Simulation summary

r2SCAN on r2SCAN+rVV10 geometries predicts that a surface Ir atom (bonded to 9 Ir, and to N of the adsorbate; 0.1 Å above the adsorbate-free surface's top heavy atom; one of 2 alike) beside intact adsorbed Al(NMe2)3 on clean Ir(111) (coverage 0.98 per nm²) has a Bader charge of Ir (ground state) of 0.06 e and a Bader charge of Ir (with the core hole, counting its charge) of -0.09 e.